Calculated properties

formula & space group & functional & result \\
\hline
Au1 Se5 Y6 & C2/m & r²SCAN & DOS at the Fermi level (SOC included) 0.29 per eV per atom \\
Ag1 Br6 Mn1 Pb1 & P312 & r2SCAN+U+rVV10 & DOS at the Fermi level (SOC included) 0.59 per eV per atom \\
Ca2Pt3AuSn4 & P-4m2 & r²SCAN & DOS at the Fermi level (SOC included) 0.38 per eV per atom \\
Li3PuTi2Se6 & C2/m & r²SCAN & DOS at the Fermi level (SOC included) 0.12 per eV per atom \\
Y2Pt4SnSi3 & P-4m2 & r²SCAN & DOS at the Fermi level (SOC included) 0.50 per eV per atom \\
Co4 Ge7 U3 & I4/mmm & r²SCAN & DOS at the Fermi level (SOC included) 0.82 per eV per atom \\
Ag2 Bi1 Ge1 Te4 & I4̄2m & r2SCAN+rVV10 & DOS at the Fermi level (SOC included) 0.29 per eV per atom \\
Au1 Sb1 Se3 Sr1 & P2₁/m & r2SCAN+rVV10 & DOS at the Fermi level (SOC included) 0.07 per eV per atom \\
La3Ni3Sb4 & I-43d & r²SCAN & DOS at the Fermi level (SOC included) 0.93 per eV per atom \\
Cr1 Np3 Se8 Tl3 & R3̄m & r2SCAN+rVV10 & DOS at the Fermi level (SOC included) 0.17 per eV per atom \\
Ti2Ni2Sn & P42/mnm & r²SCAN & DOS at the Fermi level (SOC included) 0.46 per eV per atom \\
Au1 Sr2 & Pnma & r²SCAN & DOS at the Fermi level (SOC included) 0.78 per eV per atom \\
Al2 Au4 Y3 & C2/m & r²SCAN & DOS at the Fermi level (SOC included) 0.48 per eV per atom \\
B2 Co1 Ir2 Lu1 & Cmmm & r²SCAN & DOS at the Fermi level (SOC included) 0.26 per eV per atom; spin-orbit-corrected cohesive energy E_coh 6.33 eV atom⁻¹ \\
Cs4 La3 Pa1 S8 & R3̄m & r2SCAN+rVV10 & DOS at the Fermi level (SOC included) 0.46 per eV per atom \\
Mg3 Pt4 Si2 & C2/m & r²SCAN & DOS at the Fermi level (SOC included) 0.27 per eV per atom; spin-orbit-corrected cohesive energy E_coh 4.64 eV atom⁻¹ \\